gas-phase conversion of WH₃Cl₂ to WH₄Cl via protonolysis by H₂ with release of HCl by ωB97X-D3(BJ) => distance between the newly bonded W and H atoms in the first product 1.70 Å, MBO(W–H) for the new bond in the first product 0.98, Hirshfeld partial charge on the W atom of the first product 0.42 e, H–Cl internuclear separation for the new bond in the second-listed product 1.28 Å, MBO of the newly formed H–Cl bond in product 2 0.99